Computed values

Compound	System	Theory	Remark	Result
6-cation-layer α-Ga₂O₃(112̄0) slab (corundum, R3̄c) in vacuum	indexed on a 5.0 × 5.0 × 13.4 Å cell, with 2 H2O taken up on each face per 39 Å² cell	PBEsol on r2SCAN+rVV10 geometries	not checked against measurements; sensitive to the arrangement of H	magnitude of the vacuum-level step across the film 0.00 eV
amorphous Al₂O₃ with 7.2 OH per 100 Å² of surface	reaction O-H* + Mo(NtBu)2(NMe2)2 → O-Mo(NtBu)2(NMe2)* + HNMe2 (Mo(NtBu)2(NMe2)2 = bis(tert-butylimido)bis(dimethylamido)molybdenum) at a full inhibitor layer of acetylacetone (enol) (bound by Hacac + OH* → C5H7O2* + H2O; 3.6 per nm²), 1.11 nm² cell	optB88-vdW//r2SCAN+rVV10	not checked against measurements; a surface atom is drawn up, over an unknown barrier; one patch of a glass that a learned potential made; the slab has a lower form	reaction energy with the products still adsorbed, referenced to the separated reactants -0.34 eV; overall energy change of reaction from isolated reactants to isolated products -0.57 eV